First-principles data

## amorphous SiO2/largely crystalline HfO2 with an oxide layer of 75% Sc and 25% Ti
r²SCAN results
remark: a learned potential made the glass
Vth shift: -0.134 V
additional thickness: 2.207 Å
relative energy per cation (crystalline oxide = 0): 0.218 eV

## Fe(100) on Ag2ZnSnS4(001)
r2SCAN+rVV10 with HSE06 band edges results
remark: this method failed a lab check: a barrier's change between two metals on one substrate
electron barrier height: -0.33 eV
hole barrier height: 1.66 eV

## P63mc MoN(10-10) on I4/mcm AgAuF4(100)
r2SCAN+rVV10 results
remark: this method failed a lab check: work of separation
work of separation per unit area: 3.19 J m⁻²

## BaMg2P2(0001) covered by Ni2Ge(101)
r2SCAN+rVV10 results
shortest film–substrate distance: 2.23 Å
interfacial dipole shift: 1.70 eV

## cubic CdS(100)/CuBr(100) heterostructure, coincidence cell 2
r2SCAN+rVV10 with dielectric-dependent hybrid r2SCAN band edges results
remark: not checked against measurements
VBM of CdS relative to CuBr: -1.34 eV
CBM of CdS relative to CuBr: -1.41 eV

## tetragonal HfO2(100) covered by TaO2(100)
r2SCAN+rVV10 results
shortest film–substrate distance: 1.87 Å
interfacial dipole shift: 2.70 eV

## PdGa in contact with InGaAs2(001)
r2SCAN with HSE06 band edges results
remark: this method failed its lab check
electron barrier height: 0.07 eV
hole barrier height: 0.45 eV

## film of crystalline Pt3W on a-Al2O3
r²SCAN results
remark: a learned potential made the glass
vacuum WF of the gate electrode with the dielectric removed: 5.235 eV
W_sep (unrelaxed): 1.981 J m⁻²